Simulation summary

According to Tersoff (force field), Ge (Ia-3, #206) (P = 4 GPa) has a frequency of the lowest Γ-point optical mode (negative values denote imaginary frequencies) of 112.0 cm^-1.
At the PET-OMat-S (machine-learned potential) level, HfZrSi8C10 (Cm, #8) shows a frequency of the lowest Γ-point optical mode (negative values denote imaginary frequencies) of 125.4 cm^-1.
At the PET-OMat-S (machine-learned potential) level, Ge3Si3N8 (R3, #146) shows a frequency of the lowest Γ-point optical mode (negative values denote imaginary frequencies) of 168.5 cm^-1.
At the MACE-MPA-0+D3(BJ) (machine-learned potential) level, KScTi2O6 (Amm2, #38) shows a frequency of the lowest Γ-point optical mode (negative values denote imaginary frequencies) of -28.46 cm^-1.
At the PBE+D3(BJ) level, PtS2 (P-3m1) shows a frequency of the lowest Γ-point optical mode (negative values denote imaginary frequencies) of 294.0 cm^-1.
At the PBE+D3 level, AlAs (ε_biax = -3% in the (001) plane, all other strains zero) shows a frequency of the lowest Γ-point optical mode (negative values denote imaginary frequencies) of 380.9 cm^-1.
According to PET-OMat-S (machine-learned potential), AlBNSb (Pmm2, #25) has a frequency of the lowest Γ-point optical mode (negative values denote imaginary frequencies) of 51.07 cm^-1.
At the revPBE level, an isolated sheet of SnSe2 (strained +1.2% along both in-plane axes) shows a frequency of the lowest Γ-point optical mode (negative values denote imaginary frequencies) of 102.8 cm^-1.
According to r²SCAN, Ti2CSn (P63/mmc) (on the lattice of Hf2CSn) has a frequency of the lowest Γ-point optical mode (negative values denote imaginary frequencies) of 49.12 cm^-1.
According to MACE-MPA-0 (machine-learned potential), GaSc2InN4 (I4/mmm, #139) has a frequency of the lowest Γ-point optical mode (negative values denote imaginary frequencies) of -95.45 cm^-1.
At the PET-MAD-S 1.6 (machine-learned potential) level, Ga4B2N3Sb3 (Cm, #8) shows a frequency of the lowest Γ-point optical mode (negative values denote imaginary frequencies) of -60.63 cm^-1.
According to optB88-vdW, HfSiTe (P4/nmm, #129) has a frequency of the lowest Γ-point optical mode (negative values denote imaginary frequencies) of 62.66 cm^-1.
At the MACE-MPA-0 (machine-learned potential) level, Fe4CSi3 (R3, #146) shows a frequency of the lowest Γ-point optical mode (negative values denote imaginary frequencies) of 156.8 cm^-1.
According to GGA-PBE, L10 NiCu (P4/mmm, #123) has a frequency of the lowest Γ-point optical mode (negative values denote imaginary frequencies) of 190.5 cm^-1.
At the Stillinger-Weber (force field) level, Zn2SeTe (R3m, #160) (+1% (0001) biaxial strain) shows a frequency of the lowest Γ-point optical mode (negative values denote imaginary frequencies) of 76.05 cm^-1.
According to GGA-PBEsol, CrSi2 (P6422, #181) ([0001] axis strained uniaxially by -2.4%) has a frequency of the lowest Γ-point optical mode (negative values denote imaginary frequencies) of 204.8 cm^-1.
According to SevenNet-l3i5+D3(BJ) (machine-learned potential), SnZnO2 (P21/m, #11) has a frequency of the lowest Γ-point optical mode (negative values denote imaginary frequencies) of 59.76 cm^-1.
At the PET-OMat-S (machine-learned potential) level, HfTi3AlN3 (P-6m2, #187) shows a frequency of the lowest Γ-point optical mode (negative values denote imaginary frequencies) of 49.45 cm^-1.
At the GGA-PBEsol level, MgZn3S4 (P3m1) (+3% biaxial strain in the (0001) plane, other dimensions held) shows a frequency of the lowest Γ-point optical mode (negative values denote imaginary frequencies) of 53.19 cm^-1.
At the GGA-PBE level, Li2BiAsF12 (P-1, #2) shows a frequency of the lowest Γ-point optical mode (negative values denote imaginary frequencies) of 46.23 cm^-1 and a mean electronic dielectric constant ε_∞ of 2.148.
At the MACE-MPA-0 (machine-learned potential) level, NbSi4C5 (Imm2, #44) shows a frequency of the lowest Γ-point optical mode (negative values denote imaginary frequencies) of 145.9 cm^-1.
At the r²SCAN level, an isolated sheet of WMoS4 shows a frequency of the lowest Γ-point optical mode (negative values denote imaginary frequencies) of 145.9 cm^-1.
According to GGA-PBEsol, α-Li2O (ε_biax = +3.6% in the (110) plane, all other strains zero) has a frequency of the lowest Γ-point optical mode (negative values denote imaginary frequencies) of 361.9 cm^-1.
At the PET-OMat-S (machine-learned potential) level, CdHgSTe (P2) shows a frequency of the lowest Γ-point optical mode (negative values denote imaginary frequencies) of 16.63 cm^-1.
At the r²SCAN level, ZrTiO4 (P2/c, #13) shows a frequency of the lowest Γ-point optical mode (negative values denote imaginary frequencies) of 111.9 cm^-1.
According to GGA-PBEsol, θ-TaN (P-6m2) has a frequency of the lowest Γ-point optical mode (negative values denote imaginary frequencies) of 533.9 cm^-1.
According to PBE+D3(BJ), 2H-SnS2 (P-3m1) has a frequency of the lowest Γ-point optical mode (negative values denote imaginary frequencies) of 199.6 cm^-1 and a mean electronic dielectric constant ε_∞ of 8.060. Experiment gives it an electronic permittivity of 7.6 (in the basal plane, infrared reflectivity).
According to PET-OMAD-S (machine-learned potential), MnCo2 (P-3m1) (at 7.5 GPa) has a frequency of the lowest Γ-point optical mode (negative values denote imaginary frequencies) of 142.7 cm^-1.
At the LDA level, MgZnO2 (R-3m, #166) (ε_biax = -1.5% in the (0001) plane, all other strains zero) shows a frequency of the lowest Γ-point optical mode (negative values denote imaginary frequencies) of 182.9 cm^-1.
According to GGA-PBE, wurtzite CdTe (P63mc, #186) has a frequency of the lowest Γ-point optical mode (negative values denote imaginary frequencies) of 27.31 cm^-1.
At the GGA-PBEsol level, Ga2Al3P5 (C2, #5) (lattice parameters set to Ga2Al3As5 values) shows a frequency of the lowest Γ-point optical mode (negative values denote imaginary frequencies) of 116.0 cm^-1, a mean electronic dielectric constant ε_∞ of 9.783 and a direction-averaged n(0) of 3.128.
According to SevenNet-l3i5 (machine-learned potential), SrBa2F6 (P-3m1, #164) has a frequency of the lowest Γ-point optical mode (negative values denote imaginary frequencies) of 57.91 cm^-1.